Simulation summary

| Compound | Symmetry | Case | Method | Remark | Result | lab value |
|---|---|---|---|---|---|---|
| TiMnFe4 | F-43m | - | r2SCAN | - | formation energy per atom -0.1 eV per atom | - |
| BaCaGa4O8 | Imm2 | - | r2SCAN | - | mass per unit volume 4.96 g/cm^3; decomposition energy ΔEd (compound minus competing phases) -8 meV/atom; cohesive energy per atom 5.16 eV per atom | - |
| Zr5FeAu2 | P4mm | - | r2SCAN | - | cell volume per atom 20 Å^3/atom | - |
| InAl3N4 | R3m | - | r2SCAN | - | mass per unit volume 4.49 g/cm^3; decomposition energy ΔEd (compound minus competing phases) 107 meV/atom; cohesive energy per atom 5.18 eV per atom | - |
| SnMo2O7 | P21/c | - | r2SCAN+rVV10 | - | formation energy per atom -2.1 eV per atom | - |
| FePd2Au | I4/mmm | - | r2SCAN+DMFT at 600 K with a fixed double counting, paramagnetic | - | DMFT-calculated electronic gap of the paramagnet 0.0 eV; maximum DMFT instantaneous local moment √⟨m_z²⟩ 3.04 μB; largest persistent on-site moment along one axis in the paramagnetic DMFT solution 2.93 μB | - |
| GaSbO3 | R-3 | - | r2SCAN+rVV10 | - | mass per unit volume 5.43 g/cm^3; cohesive energy per atom 4.65 eV per atom | - |
| Ta3Si | Cmcm | - | r2SCAN | - | mass per unit volume 13.95 g/cm^3; cohesive energy per atom 7.44 eV per atom; electronic density of states at the Fermi level N(EF) 0.509 per eV per atom | Ta3Si (PTi3 type, P42/n): density 14.11 g/cm³ |
| ZrTi2Se6 | P-31m | - | r2SCAN+rVV10 | - | formation energy per atom -1.4 eV per atom | - |
| BaBe6Si2P2 | C2/m | - | r2SCAN | - | formation energy per atom -0.2 eV per atom | - |
| Na2BeO2(103) surface | I-42d | - | r2SCAN | perhaps lowered by a distortion | E_surf 0.3 J/m2 | - |
| Heusler Co2VSi(110) surface | - | - | r2SCAN | - | E_surf 2.5 J/m2 | - |
| Mg2VO3 | Cm | - | r2SCAN+U | - | shear modulus 125 GPa; E 301 GPa | - |
| Cd3Be2O5 | P21/c | - | r2SCAN | - | formation energy per atom -1.9 eV per atom | - |
| Ga4VO8 | C2/m | - | r2SCAN+U | not an altermagnet | degree of spin polarisation of a current flowing in the best direction 0.00 %; maximal altermagnetic spin-splitting energy 0.00 eV; average altermagnetic spin splitting 0.000 eV | - |
| orthorhombic Ag2SO4 | Fddd | - | r2SCAN+rVV10 | - | mass per unit volume 5.53 g/cm^3; cohesive energy per atom 3.99 eV per atom | density 5.45 g/cm³ (orthorhombic) |
| La2PtGe2 | I41md | - | r2SCAN | - | cell volume per atom 25 Å^3/atom | - |
| Fe3In5O12 | P-6m2 | - | r2SCAN | - | maximum local moment m_max 3.72 μB; saturation magnetic polarisation Js 0.00 T; energy change from FM to the most stable non-FM ordering -245 meV per magnetic atom | - |
| Zr3C | Pnma | - | r2SCAN | the magnetic order is undecided | maximum local moment m_max 0.09 μB; saturation magnetic polarisation Js 0.09 T; absolute DOS spin polarization at EF 4 % | - |
| Tl2W2O7 | P-1 | (001) surface | r2SCAN | - | IP 6.4 eV | - |
| Cr2GaGe | P4/nmm | - | r2SCAN | - | magnetic moment 0.1 μB/atom | - |
| LaMnHfO5 | P21 | - | r2SCAN+U | - | calculated bandgap 1.5 eV | - |
| MoSi3 | I4/mmm | - | r2SCAN | - | formation energy per atom 0.0 eV per atom | - |
| ZnAlN | Pm | - | r2SCAN | - | mass per unit volume 4.84 g/cm^3; decomposition energy ΔEd (compound minus competing phases) 53 meV/atom; cohesive energy per atom 4.32 eV per atom; electronic density of states at the Fermi level N(EF) 0.09 per eV per atom | - |
| CrRuSbO6 | P42nm | - | r2SCAN+U | - | cell volume per atom 11 Å^3/atom | - |
| Ni2ZrS4 | P21/m | - | r2SCAN+rVV10 | - | maximum local moment m_max 1.24 μB; saturation magnetic polarisation Js 0.00 T; absolute DOS spin polarization at EF 0.00 %; energy change from FM to the most stable non-FM ordering -7 meV per magnetic atom | - |
| Ca2La3V3O13 | P63/m | - | r2SCAN | - | formation energy per atom -3.2 eV per atom | - |
| 1T-VS2 | - | - | r2SCAN+D4 | - | K0 41 GPa | - |
| W7Ge3 | P4/nmm | - | r2SCAN | - | cell volume per atom 15 Å^3/atom | - |
| SrFeSi2O6 | C2221 | - | r2SCAN+U | - | magnetic moment 0.0 μB/atom | - |
| LaCoSi | P4/nmm | - | r2SCAN | - | K0 50 GPa | - |
| CaCuO2 | P4/mmm | transition: Néel | r2SCAN+U linear response | - | mean-field Néel temperature T_N from linear-response theory 500 K; Weiss temperature from linear-response exchange parameters -413 K; energy width of the spin-wave dispersion from a linear-response (LR) calculation 501 meV; magnon velocity from linear response 166.2 km s⁻¹ | - |